Simulation summary

| compound | space group | theory | remark | formation energy from the elements [eV per atom] |
|---|---|---|---|---|
| ordered MnCd0.5Zn0.5O2 | I-42m, No. 121 | hybrid DFT (HSE06) | not the ground state | -1.56 |
| Cu3In4 | R-3m, No. 166 | OFR2 | doubtful: it includes the strain energy of another functional's geometry | 0.05 |
| HfZr2SeS5 | Cm, No. 8 | DFT (LDA) | doubtful: it includes the strain energy of another functional's geometry | -1.63 |
| NaTlSSe | I212121 | BLYP | doubtful: it relaxed to a cell whose proportions differ from the given one's by over 8% | -0.68 |
| Pt4Pd4ZnAg | C2/m, No. 12 | hybrid DFT (HSE06) | - | -0.17 |
| Ti3RuPd4 | P4/mmm, No. 123 | hybrid DFT (HSE06) | - | -0.82 |
| W2Rh3Zn | P4/mmm, No. 123 | DFT (r2SCAN) | - | -0.28 |
| ordered Bi2S0.5Se2.5 | C2/m, No. 12 | DFT (r2SCAN) | - | -0.35 |
| HfTi2N | Cmmm, No. 65 | DFT (LDA) | - | -1.37 |
| Be2CdSe3 | Cc, No. 9 | DFT-PBEsol | - | -0.69 |
| LuOF | P21/c | DFT-PBEsol | - | -3.86 |
| TiOs2Sn | Fm-3m, No. 225 | rSCAN | - | -0.34 |
| Al6PAs4Sb | Pmm2, No. 25 | DFT (r2SCAN) | - | -0.56 |
| Mg2Y2Ag3Au | I4mm, No. 107 | DFT (r2SCAN) | - | -0.39 |
| Ti2NbMoSi4 | Pmm2, No. 25 | PET-OMat-S (machine-learned potential) | - | -0.38 |
| TaRh2 | Cmmm, No. 65 | DFT (r2SCAN) | - | -0.63 |
| ZnSc2Au | Fm-3m, No. 225 | DFT (LDA) | - | -0.62 |
| YAg5As | P4/mmm, No. 123 | MACE-MPA-0 (machine-learned potential) | - | -0.01 |
| Pb2Ge3SeTe4 | Imm2, No. 44 | SOGGA | doubtful: it relaxed to a cell whose proportions differ from the given one's by over 8% | -0.18 |
| NiNbAl2 | P4/mmm, No. 123 | DFT-PBEsol | - | -0.42 |
| Hf2Nb5 | R-3m, No. 166 | SevenNet-l3i5 (machine-learned potential) | doubtful: it relaxed to a cell whose proportions differ from the given one's by over 8% | 0.05 |
| Cu2CdSiSTe3 | Cm, No. 8 | hybrid DFT (HSE06) | - | -0.37 |
| TaTiC | Pmmn, No. 59 | DFT (r2SCAN) | - | -0.68 |
| CsZnP | P-6m2 | DFT (r2SCAN) | - | -0.53 |
| AlSnO3 | P-31m, No. 162 | LAK | doubtful: it includes the strain energy of another functional's geometry | -2.45 |
| AsCrF6 | R-3, No. 148 | RPA@r²SCAN | - | -2.36 |
| ordered MgZr0.5Ti0.5 | P4mm, No. 99 | PET-OMAD-S (machine-learned potential) | - | 0.03 |
| RbK4AuSb2 | R-3m, No. 166 | r²SCAN+D3(BJ) | doubtful: it includes the strain energy of another functional's geometry | -0.61 |
| ordered Sc0.4Al0.6N | Imm2, No. 44 | PET-OMat-S (machine-learned potential) | - | -1.47 |
| Ca2Na2SeTeF2 | P4mm, No. 99 | DFT-PBEsol | - | -2.18 |
| Sn2AlNbO6 | Pmm2, No. 25 | OFR2 | doubtful: it includes the strain energy of another functional's geometry | -2.16 |
| HfMoCo4 | F-43m, No. 216 | DFT-PBEsol | - | -0.16 |